[LAK on r²SCAN geometries] amorphous phase of In-Ga-Zn-O with 1:3:2 cation stoichiometry, O atom (bonded to 1 Ga and 3 Zn; 3.96 Å from the defect) at an O vacancy (charge +2; the missing O was bonded to 2 Ga and 1 Zn; nearest metals Ga at 1.9 Å, Zn at 2.6 Å, Ga at 2.6 Å, Ga at 3.3 Å and Zn at 3.4 Å) (remark: such values missed their lab check; a learned potential made the glass): ¹⁷O C_Q = 3.59 MHz
[LDA] layered hexagonal (held flat) ZnO with Ga on 8.33% of the cation sites and compensating vacancies on 4.17% of the cation sites, stress-free, one quasi-random Zn42Ga4O48 cell: a = 3.369 Å, lattice parameter c = 4.397 Å
[HSE06] 4H-SiC (P63mc), Ga on Si's site next to interstitial H, 4H polytype, charge -1, spin 1/2, on the quasi-cubic site of Si, about Cs symmetry, nucleus: C with 3 Si at 1.85 to 1.87 Å, 1 Ga at 2.01 Å and 1 H at 2.07 Å, 2.07 Å from the atom with the most spin, mean of 2 alike (remark: this charge is never the stable one): A_iso(¹³C) = 29.3 MHz, dipolar ¹³C hyperfine coupling constant T (A∥ = a_iso + 2T) = 4.76 MHz, spin density integrated over the atom's Voronoi cell = 0.045 electrons, s contribution to the site's PAW-sphere spin magnetisation = 0.005 electrons, p-orbital spin population in the atom's PAW sphere = 0.022 electrons
[r²SCAN] amorphous phase of In-Ga-Zn-O with 10:1:1 cation stoichiometry, O atom (bonded to 2 In and 1 Ga; 2.75 Å from the defect) at interstitial H (charge -1; as H on metal; nearest metals In at 1.7 Å, Zn at 2.2 Å, Ga at 3.0 Å, In at 3.1 Å and In at 3.5 Å) (remark: such values missed their lab check; a learned potential made the glass; usually not the lowest form at this charge; includes a lasting rearrangement of the glass): ¹⁷O C_Q = 4.93 MHz, EFG asymmetry parameter η = 0.35
[PBE0-D3(BJ)//ωB97X-D3(BJ)] gas-phase dissociative ionization e⁻ + MnCp(CO)(PH3) → MnCp(CO)⁺ + PH3 + 2 e⁻ (remark: not checked against measurements; a ground state's spin is unsure): 0 K thermochemical threshold energy = 6.80 eV
[r²SCAN] amorphous phase of In-Ga-Zn-O with 3:2:1 cation stoichiometry, O atom (bonded to 1 In, 1 Ga and 2 Zn; to 1 Ga and 2 Zn without the defect; 2.47 Å from the defect) at an O vacancy holding two H (charge 0; as two H on metals; the missing O was bonded to 2 In, 1 Ga and 1 Zn; nearest metals Zn at 1.7 Å, Ga at 2.0 Å, In at 2.8 Å, In at 2.8 Å and In at 3.2 Å) (remark: such values missed their lab check; a learned potential made the glass; includes a lasting rearrangement of the glass): ¹⁷O C_Q = -2.57 MHz, EFG asymmetry parameter η = 0.51
[PBEsol] iridium (Fm-3m), ruthenium impurity atom on the (111) facet, unreconstructed stepped (332) surface, 12.5 Å wide terraces, close-packed B steps with triangular microfacets, one step-edge Ir replaced by Ru every 8.1 Å along the edge (remark: converged only to about 0.04 eV): change in work function (Φ − Φ_clean) = 0.11 eV
[RPBE on rescaled PBEsol geometries] rhodium (Fm-3m), tungsten impurity atom on the (111) facet, W substituting for a surface-layer Rh atom at the foot of the close-packed B-type step (triangular microfacet) on unreconstructed vicinal (332), terrace width 12.3 Å, one W per 8.0 Å of step: local magnetic moment on W = 0.0 Bohr magnetons
[HSE06] cubic aluminum arsenide, vacancy on the arsenic sublattice (V_As), spin-polarized, total moment 0 μB at charge state +3 and 1 μB at charge state +2 (remark: one charge is never the lowest (negative U); other motions may carry the capture; such barriers missed their lab check, and real ones can be far lower): non-radiative electron-capture barrier by Marcus theory, starting from charge state +3 = 0.58 eV
[transition-state theory on rev-vdW-DF2//r²SCAN+rVV10] α-cristobalite SiO2(101) with a single-silanol density of 4.9 nm⁻², reaction O-W(NtBu)2(NMe2)* → O-WH(NtBu)2* + MeN=CH2 (β-hydride elimination; following O-H* + W(NtBu)2(NMe2)2 → O-W(NtBu)2(NMe2)* + HNMe2; the grafted W is bonded to one O of the surface), in-plane supercell area of 1.63 nm² (remark: not checked against measurements): log10 of the first-order rate constant for barrier crossing in 1/s at 100 °C = -16.1, log10 of the first-order rate constant for barrier crossing in 1/s at 200 °C = -10.1, log10 of the first-order rate constant for barrier crossing in 1/s at 300 °C = -6.1, log10 of the first-order rate constant for barrier crossing in 1/s at 400 °C = -3.3
[DD-r²SCAN] wurtzite aluminum nitride (P63mc), arsenic dopant on a nitrogen site (As_N), spin-polarized, total moment 1 μB at charge state +3 and 2 μB at charge state +2 (remark: the spin is unsure; one vibration describes it poorly; such values missed their lab check): Huang–Rhys factor S for relaxation in charge state +3 from the geometry of charge state +2 = 23, energy of the effective phonon mode at charge +3, 1D configuration coordinate for the +3/+2 transition = 42 meV, Huang–Rhys factor S for relaxation in charge state +2 from the geometry of charge state +3 = 57, energy of the effective phonon mode at charge +2, 1D configuration coordinate for the +3/+2 transition = 47 meV, emission linewidth at 0 K for electron capture by the +3 charge state = 0.54 eV
[r²SCAN molecular dynamics] hydroxylated monoclinic HfO2(-111), with 2.3 terminal OH and 2.3 bridging OH per nm², one impact of a neutral 25 eV Ar atom, incident along the normal, aimed at a point 0.1 Å from the highest Hf atom, on a line that passes 1.78 Å from O 0.7 Å below the top and 0.10 Å from Hf 1.7 Å below the top, slab at 0 K (remark: not checked against measurements; one trajectory, not a mean): number of substrate bonds left broken = 0.00